When the reaction Ir(EtCp)(chd)* → Ir(chd)* + (EtCp)* on Ir(211) precovered with 7.7 NH per nm² (1.82 nm² cell, chd: 1,3-cyclohexadiene) is calculated with harmonic transition-state theory on rev-vdW-DF2 (remark: this method missed its lab check on clean surfaces' barriers; an adsorbate's ring lies on the surface, and has nearly left its metal; may be too fast, as any rise to the separated fragments isn't counted), the base-10 logarithm of the forward reaction rate constant in s⁻¹ at 200 °C is 9.5, the base-10 logarithm of the forward reaction rate constant in s⁻¹ at 300 °C is 10.2 and the base-10 logarithm of the forward reaction rate constant in s⁻¹ at 400 °C is 10.7.

We ran harmonic transition-state theory on rev-vdW-DF2 on the reaction Ru(cymene)(chd)* → Ru(cymene)* + chd* on Ru(0001) precovered with 7.5 O per nm² (1.59 nm² cell, chd: 1,3-cyclohexadiene, cymene: p-cymene) (remark: this method missed its lab check on clean surfaces' barriers; includes a transfer of charge that depends on the cell, and is probably overstated; the path may rise further; only an estimate, as no saddle converged; may be too fast, as any rise to the separated fragments isn't counted) and found that its base-10 logarithm of the forward reaction rate constant in s⁻¹ at 200 °C is 2.4, its base-10 logarithm of the forward reaction rate constant in s⁻¹ at 300 °C is 4.1 and its base-10 logarithm of the forward reaction rate constant in s⁻¹ at 400 °C is 5.4.

When the reaction MoH2(EtCp)2* → MoH2(cyclo[C(CHCH3)CHCHCHCH])(EtCp)* + H* on Mo(110) precovered with 9.1 NH per nm² (1.75 nm² surface supercell) is calculated with harmonic transition-state theory on RPBE//rev-vdW-DF2 (remark: the layer rearranges into a higher form than its reference, and a lower one may exist; an adsorbate's ring lies on the surface, and has nearly left its metal; the layer has a lower arrangement that the search missed; may be too fast, as any rise to the separated fragments isn't counted; the reactant is unbound in this method, so this means little), the base-10 logarithm of the forward reaction rate constant in s⁻¹ at 200 °C is 5.7, the base-10 logarithm of the forward reaction rate constant in s⁻¹ at 300 °C is 6.9 and the base-10 logarithm of the forward reaction rate constant in s⁻¹ at 400 °C is 7.7.

When the decomposition of surface-bound O2 to 2 surface-bound oxygen atoms on Rh(211) already carrying 5.6 Cl per nm² (1.07 nm² surface supercell) is calculated with harmonic transition-state theory on rev-vdW-DF2 (remark: this method missed its lab check on clean surfaces' barriers; an adsorbed state may be short-lived; the saddle is mainly another motion than the bond's breaking), the base-10 logarithm of the forward reaction rate constant in s⁻¹ at 200 °C is 11.5, the base-10 logarithm of the forward reaction rate constant in s⁻¹ at 300 °C is 11.8 and the base-10 logarithm of the forward reaction rate constant in s⁻¹ at 400 °C is 11.9.